DFT results

PBE0-D3(BJ) predicts that the gas-phase reaction Pd(thd)2 → Pd(thd) + thd (thd: 2,2,6,6-tetramethyl-3,5-heptanedionato) has a Pd-L bond length in the reactant (L = leaving ligand, bound through O) of 1.972 Å, a total Wiberg-Mayer bond order to the leaving ligand of 0.80, a q_Bader(leaving ligand) in the reactant of -0.50 e and a vertical bond dissociation energy, electronic energy only of 425 kJ/mol.

PBE0-D3(BJ) predicts that the gas-phase reaction Pd(tfac)2 → Pd(tfac) + tfac (tfac: trifluoroacetylacetonato) has a Pd-L bond length in the reactant (L = leaving ligand, bound through O) of 1.976 Å, a total Wiberg-Mayer bond order to the leaving ligand of 0.80, a q_Bader(leaving ligand) in the reactant of -0.51 e and a vertical bond dissociation energy, electronic energy only of 413 kJ/mol.